crystal	case	theory	remark	infrared band strength per cell for out-of-plane polarisation [km/mol]
α-cristobalite SiO₂(101) slab bearing 4.9 single silanols (≡Si-OH) per square nanometer of surface	band of the symmetric N-C stretch of CH3 bonded to N (one mode per cell) at the reacting site after the step O-H* + SiMe2(NMe2)2 → O-SiMe2(NMe2)* + HNMe2, slab model with a cell area of 1.6 nm²	r2SCAN+rVV10	not checked against measurements; the product may have lower forms	12
β-Si₃N₄(0001) with 6.0 NH₂/nm² and 6.0 NH/nm²	band of the antisymmetric deformation of CH3 bonded to C (mixed with the antisymmetric deformation of CH3 bonded to N; 3 modes per cell) at the reacting site before the step N-Hf(NH2)(NEtMe)2* + NH3 → N-Hf(NH2)2(NEtMe)* + HNEtMe (earlier: Hf(NEtMe)4 binds at N-H and loses NEtMe as HNEtMe, then NH3 replaces the grafted group's NEtMe with NH2, releasing HNEtMe), slab model with a cell area of 1.5 nm²	rev-vdW-DF2	not checked against measurements	6.6
Si(100)-(2×1), with one NH2 and one H on each dimer, and every NH2 on the same side of the row	band of the wag of NH2 bonded to Si (3 modes per cell) at the reacting site before the step N-H* + SiMe3(NMe2) → N-SiMe3* + HNMe2, 1.2 nm² cell	r2SCAN+rVV10	not checked against measurements	150
amorphous InGaZnO₄ slab bearing 6.9 OH per square nanometer of surface	band of the Al-O stretch of OH bonded to Al and In (mixed with the Al-O stretch of O bonded to Al and two Zn; one mode per cell) at the reacting site after the step O-H* + O-AlCl2* → (O)2AlCl* + HCl (earlier: AlCl3 monomer binds at O-H and loses Cl as HCl), slab model with a cell area of 1.2 nm²	r2SCAN+rVV10	not checked against measurements; one small patch, and a learned potential made the glass; other bonds also changed, which the equation doesn't show; the product may have lower forms	8.6
bare Ru(0001)	band of the bend of CH bonded to two C and Ru (mixed with the C-C stretch of CH bonded to two C and Ru; the 2nd highest in wavenumber of 7 such; 2 modes per cell) at the reacting site after the step C5H5* → C5H4* + H* (earlier: Cp is adsorbed alone), 1.0 nm² cell	DFT (PBEsol)	not checked against measurements; the product may have lower forms	0.2
bare Mo(110)	band of the torsion of CH3 bonded to three Mo (mixed with the rock of CH3 bonded to three Mo; one mode per cell) at the reacting site after the step AlMe3 → AlMe2* + Me*, 1.1 nm² cell	rev-vdW-DF2	not checked against measurements; the product may have lower forms	0.0
aminated monoclinic HfO2(001), with 3.8 bridging NH2 and 3.8 bridging OH per nm²	band of the O-H stretch of hydrogen-bonded OH bonded to three Hf (one mode per cell) at the reacting site after the step N-H* + HfCl4 → N-HfCl3* + HCl, 1.1 nm² cell	rev-vdW-DF2	not checked against measurements; the product may have lower forms	1.5